Simulation summary

With r2SCAN molecular dynamics, we obtain for one impact of a neutral 35 eV Ar atom on bare Si(100), with buckled dimers (p(2×2)) (incident along the normal, aimed at a point 0.1 Å from the middle of the widest gap between the top atoms, on a line that passes 2.00 Å from Si 1.4 Å below the top and 0.10 Å from Si 2.7 Å below the top, slab at 0 K) (remark: the slab is thin for this impact; one trajectory, not a mean) a kinetic energy of the atoms remaining in or on the target in the last MD frame (702 fs) of 2.35 eV, a ΔPE at the last time step (702 fs) of 10.10 eV and a cumulative energy removed by heat-bath damping at the end of the run (t = 702 fs) of 11.89 eV.
Calculations on one impact of a neutral 50 eV Ar atom on Mo(110), with half a layer of O in threefold hollows (2×1) (incident at 55° from the normal, on a line that passes 1.28 Å from O 1.1 Å above the top and 1.56 Å from Mo at the top, slab at 0 K) with r2SCAN molecular dynamics (remark: one trajectory, not a mean) yield a kinetic energy of the atoms remaining in or on the target in the last MD frame (374 fs) of 5.68 eV, a ΔPE at the last time step (374 fs) of 8.98 eV and a cumulative energy removed by heat-bath damping at the end of the run (t = 374 fs) of 10.58 eV.